{"formula": "Hf(CH3O)(MeCp)2(CH2) adsorbed on Si-terminated HfSi(210) (axes b < c < a)", "xc": "rev-vdW-DF2", "longest Hf–C bond in the adsorbed species [angstrom]": 2.61, "length of the longest C-C bond within the adsorbed species [angstrom]": 1.50, "Hf-O bond length of the adsorbed species [angstrom]": 2.17, "C-O bond length of the adsorbed species [angstrom]": 1.43}